Na–Na pair (neutral atoms, isolated), spin-polarized (unrestricted), lowest state found by scalar-relativistic r²SCAN (remark: spin-contaminated, so the true ground state's may differ) → net unpaired electron count at an internuclear distance of 0.1 Å 2
an isolated pair of neutral Sr and W atoms, lowest electronic state found, spin-unrestricted by scalar-relativistic MP2 (remark: less sure, as one determinant describes the pair poorly; unlike r2SCAN's) → net unpaired electron count at an internuclear distance of 2.2 Å 2
isolated system of one neutral rhodium atom and one neutral iridium atom, spin-polarized (unrestricted), lowest state found by scalar-relativistic Hartree-Fock (remark: unlike r2SCAN's) → net unpaired electron count at an internuclear distance of 0.7 Å 4, net unpaired electron count at an internuclear distance of 1.3 Å 2, net unpaired electron count at an internuclear distance of 1.4 Å 2
an isolated pair of neutral Nb and Ir atoms, lowest electronic state found, spin-unrestricted by scalar-relativistic MP2 (remark: unlike r2SCAN's) → net unpaired electron count at an internuclear distance of 0.6 Å 2, net unpaired electron count at an internuclear distance of 1.2 Å 2
isolated system of one neutral iron atom and one neutral ruthenium atom, spin-polarized (unrestricted), lowest state found by scalar-relativistic Hartree-Fock (remark: unlike r2SCAN's) → net unpaired electron count at an internuclear distance of 0.6 Å 4, net unpaired electron count at an internuclear distance of 1.2 Å 2, net unpaired electron count at an internuclear distance of 1.4 Å 2, net unpaired electron count at an internuclear distance of 1.5 Å 4, net unpaired electron count at an internuclear distance of 1.6 Å 2, net unpaired electron count at an internuclear distance of 1.8 Å 2
an isolated pair of neutral Fe and Kr atoms, lowest electronic state found, spin-unrestricted by scalar-relativistic LDA (remark: unlike r2SCAN's) → net unpaired electron count at an internuclear distance of 0.4 Å 2, net unpaired electron count at an internuclear distance of 1.8 Å 2
isolated system of one neutral xenon atom and one neutral tantalum atom, spin-polarized (unrestricted), lowest state found by scalar-relativistic r²SCAN → net unpaired electron count at an internuclear distance of 1.6 Å 3, net unpaired electron count at an internuclear distance of 1.8 Å 5, net unpaired electron count at an internuclear distance of 2 Å 5, net unpaired electron count at an internuclear distance of 2.2 Å 5, net unpaired electron count at an internuclear distance of 2.4 Å 5, net unpaired electron count at an internuclear distance of 2.6 Å 5
isolated system of one neutral nickel atom and one neutral bismuth atom, spin-polarized (unrestricted), lowest state found by scalar-relativistic MP2 (remark: unlike r2SCAN's) → net unpaired electron count at an internuclear distance of 1.2 Å 3, net unpaired electron count at an internuclear distance of 1.5 Å 1
isolated system of one neutral gallium atom and one neutral germanium atom, spin-polarized (unrestricted), lowest state found by scalar-relativistic r²SCAN → net unpaired electron count at an internuclear distance of 0.6 Å 1, net unpaired electron count at an internuclear distance of 0.7 Å 1, net unpaired electron count at an internuclear distance of 0.8 Å 1, net unpaired electron count at an internuclear distance of 0.9 Å 1, net unpaired electron count at an internuclear distance of 1 Å 1, net unpaired electron count at an internuclear distance of 1.1 Å 1
an isolated pair of neutral Co and Te atoms, lowest electronic state found, spin-unrestricted by scalar-relativistic Hartree-Fock (remark: unlike r2SCAN's) → net unpaired electron count at an internuclear distance of 0.35 Å 3, net unpaired electron count at an internuclear distance of 1.2 Å 1
isolated system of one neutral sodium atom and one neutral bromine atom, spin-polarized (unrestricted), lowest state found by scalar-relativistic LDA (remark: unlike r2SCAN's) → net unpaired electron count at an internuclear distance of 0.3 Å 0.00
isolated system of one neutral neon atom and one neutral osmium atom, spin-polarized (unrestricted), lowest state found by scalar-relativistic MP2 (remark: unlike r2SCAN's) → net unpaired electron count at an internuclear distance of 1.6 Å 4
isolated system of one neutral silicon atom and one neutral rhodium atom, spin-polarized (unrestricted), lowest state found by scalar-relativistic r²SCAN → net unpaired electron count at an internuclear distance of 0.5 Å 3, net unpaired electron count at an internuclear distance of 0.6 Å 1, net unpaired electron count at an internuclear distance of 0.7 Å 3, net unpaired electron count at an internuclear distance of 0.8 Å 3, net unpaired electron count at an internuclear distance of 0.9 Å 3, net unpaired electron count at an internuclear distance of 1 Å 1
isolated system of one neutral chromium atom and one neutral xenon atom, spin-polarized (unrestricted), lowest state found by scalar-relativistic r²SCAN → net unpaired electron count at an internuclear distance of 2.2 Å 6, net unpaired electron count at an internuclear distance of 2.4 Å 6, net unpaired electron count at an internuclear distance of 2.6 Å 6, net unpaired electron count at an internuclear distance of 2.8 Å 6, net unpaired electron count at an internuclear distance of 3 Å 6, net unpaired electron count at an internuclear distance of 3.25 Å 6
isolated system of one neutral antimony atom and one neutral lutetium atom, spin-polarized (unrestricted), lowest state found by scalar-relativistic r²SCAN → net unpaired electron count at an internuclear distance of 1.5 Å 0.00, net unpaired electron count at an internuclear distance of 1.6 Å 0.00, net unpaired electron count at an internuclear distance of 1.8 Å 0.00, net unpaired electron count at an internuclear distance of 2 Å 0.00, net unpaired electron count at an internuclear distance of 2.2 Å 0.00, net unpaired electron count at an internuclear distance of 2.4 Å 0.00
isolated system of one neutral vanadium atom and one neutral barium atom, spin-polarized (unrestricted), lowest state found by scalar-relativistic MP2 (remark: unlike r2SCAN's) → net unpaired electron count at an internuclear distance of 1.8 Å 1
isolated system of one neutral carbon atom and one neutral molybdenum atom, spin-polarized (unrestricted), lowest state found by scalar-relativistic PBE0 (remark: unlike r2SCAN's) → net unpaired electron count at an internuclear distance of 0.7 Å 0.00
isolated system of one neutral rhenium atom and one neutral bismuth atom, spin-polarized (unrestricted), lowest state found by scalar-relativistic MP2 (remark: unlike r2SCAN's) → net unpaired electron count at an internuclear distance of 1.5 Å 0.00, net unpaired electron count at an internuclear distance of 2 Å 0.00, net unpaired electron count at an internuclear distance of 2.2 Å 0.00
isolated system of one neutral chromium atom and one neutral selenium atom, spin-polarized (unrestricted), lowest state found by scalar-relativistic MP2 (remark: unlike r2SCAN's) → net unpaired electron count at an internuclear distance of 0.7 Å 0.00, net unpaired electron count at an internuclear distance of 1 Å 0.00, net unpaired electron count at an internuclear distance of 1.5 Å 2, net unpaired electron count at an internuclear distance of 1.6 Å 2
an isolated pair of neutral Fe and Se atoms, lowest electronic state found, spin-unrestricted by scalar-relativistic MP2 (remark: unlike r2SCAN's) → net unpaired electron count at an internuclear distance of 0.4 Å 0.00, net unpaired electron count at an internuclear distance of 0.7 Å 0.00, net unpaired electron count at an internuclear distance of 1.1 Å 0.00, net unpaired electron count at an internuclear distance of 1.2 Å 0.00, net unpaired electron count at an internuclear distance of 1.3 Å 0.00, net unpaired electron count at an internuclear distance of 1.4 Å 0.00
isolated system of one neutral rhodium atom and one neutral silver atom, spin-polarized (unrestricted), lowest state found by scalar-relativistic r²SCAN → net unpaired electron count at an internuclear distance of 1.6 Å 0.00, net unpaired electron count at an internuclear distance of 1.8 Å 2, net unpaired electron count at an internuclear distance of 2 Å 2, net unpaired electron count at an internuclear distance of 2.2 Å 2, net unpaired electron count at an internuclear distance of 2.4 Å 2
isolated system of one neutral neon atom and one neutral iridium atom, spin-polarized (unrestricted), lowest state found by scalar-relativistic r²SCAN → net unpaired electron count at an internuclear distance of 1.3 Å 1, net unpaired electron count at an internuclear distance of 1.4 Å 1, net unpaired electron count at an internuclear distance of 1.5 Å 1, net unpaired electron count at an internuclear distance of 1.6 Å 1, net unpaired electron count at an internuclear distance of 1.8 Å 1, net unpaired electron count at an internuclear distance of 2 Å 3
isolated system of one neutral neon atom and one neutral tungsten atom, spin-polarized (unrestricted), lowest state found by scalar-relativistic Hartree-Fock (remark: unlike r2SCAN's) → net unpaired electron count at an internuclear distance of 0.7 Å 2, net unpaired electron count at an internuclear distance of 1.2 Å 4, net unpaired electron count at an internuclear distance of 1.8 Å 6
isolated system of one neutral cadmium atom and one neutral lanthanum atom, spin-polarized (unrestricted), lowest state found by scalar-relativistic r²SCAN → net unpaired electron count at an internuclear distance of 0.35 Å 3, net unpaired electron count at an internuclear distance of 0.4 Å 1, net unpaired electron count at an internuclear distance of 0.45 Å 1, net unpaired electron count at an internuclear distance of 0.5 Å 1, net unpaired electron count at an internuclear distance of 0.7 Å 1, net unpaired electron count at an internuclear distance of 0.8 Å 3